Simulation summary

[PET-OMat-S+D3(BJ) (machine-learned potential)] HgMg3Se3Te (space group P3m1): softest optical mode frequency at q = 0 (negative if unstable) = 20.60 cm-1
[PBEsol+U] cubic Fr2MoCuI6 (space group Fm-3m), at 1 GPa (remark: not the ground state): volume = 34.7 Å^3/atom
[DFT-LDA] hexagonal TiGaB (space group P-6m2): DOS within ~0.2 eV of EF = 0.162 states/eV per atom, ⟨vF⟩ = 3.080 10⁵ m/s, GH = 114.2 GPa, E_VRH = 282.8 GPa, second-order elastic constant C11 = 351.0 GPa, second-order elastic constant C12 = 174.1 GPa
[DFT-LDA] inverse Heusler Fe2CoGa: DOS within ~0.2 eV of EF = 0.862 states/eV per atom, ⟨vF⟩ = 2.543 10⁵ m/s, near-EF spin polarization = -40.52 %, maximum local spin moment = 2.576 μ_B